Simulation summary

adsorbed Au monomer on W(110) stretched biaxially by 1.5%
functional: GGA-PBEsol
remark: the same calculation in r2SCAN+rVV10 missed its lab check on metal adatoms
energy change on adsorbing an isolated atom on the surface (negative if bound): -4.195 eV

amorphous Ga-Zn oxide (Ga:Zn = 2:1), O atom (of a hydroxyl; neighbours Ga at 1.90 Å (which has 4 O), Zn at 2.11 Å (5 O), Zn at 2.14 Å (5 O); H at 1.000 Å; 1.0 Å from the defect) at interstitial H (charge +1; as a hydroxyl; nearest metals Ga at 2.3 Å, Zn at 2.4 Å, Ga at 2.5 Å, Ga at 2.5 Å and Zn at 2.6 Å)
functional: r²SCAN with half a core hole
remark: such values missed their lab check; a learned potential made the glass
O K-edge XAS onset shift vs. the same atom in the defect-free structure: 2.12 eV
centre-of-gravity shift of the O K-edge absorption spectrum with respect to the same atom in the defect-free cell: 1.03 eV

amorphous multicomponent oxide with In, Ga and Zn cations in a mole ratio of 1:4:1, O atom (neighbours Ga at 1.85 Å (which has 4 O), Ga at 1.92 Å (5 O), Ga at 2.09 Å (5 O); 3.06 Å from the defect) at an O vacancy holding one H (charge +1; as H on metal; the missing O was bonded to 1 In, 1 Ga and 1 Zn; nearest metals Ga at 1.9 Å, In at 2.2 Å, Zn at 2.2 Å, Ga at 3.4 Å and Ga at 3.6 Å)
functional: r²SCAN ΔSCF
remark: not checked against measurements; a learned potential made the glass; without the cell's charged background, about 0.2 eV higher per unit of positive charge
O 1s BE shift vs. mean O BE of the defect-free film: 0.26 eV

clean β-Si$_{3}$N$_{4}$(10$\bar{1}$0) surface, reacted SiCl4 (split into Cl2Si (on N) and 2 × Cl (on Si)), surface coverage 0.76 nm⁻²
functional: r²SCAN on r²SCAN+rVV10 geometries
remark: other products may be lower
ΔE$_{vac}$ (adsorbate-covered minus adsorbate-free surface): 0.00 eV